{"formula": "amorphous Si3N4 with 4.3 NH2 and 4.3 NH per nm²", "case": "etch step (*N)SiF3 + HF(g) → *NH + SiF4(g) (HF breaking the last Si-N back bond; once the site has reacted with 2 HF), at the Si that starts bonded to F at 1.57, F at 1.58, F at 1.59 and N at 1.68 Å, whose 1.68 Å bond breaks, 1.16 nm² cell", "xc": "r2SCAN+rVV10", "remark": "its edge-sharing tetrahedra may be unusually reactive; one patch of a glass that a learned potential made; one site of one small amorphous model; the reference surface relaxed to a lower form; the surface is metastable, as it has a lower form", "length of the new N-H bond in the product [Å]": 1.03}
{"formula": "α-cristobalite SiO2(101) surface with 4.9 single silanols/nm²", "case": "etch step (*NH)SiF(CH3)2 + HCl(g) → *NH2 + SiClF(CH3)2(g) (HCl breaking the last Si-N back bond), periodic slab with a lateral area of 1.63 nm²", "xc": "r2SCAN+rVV10", "length of the new N-H bond in the product [Å]": 1.01}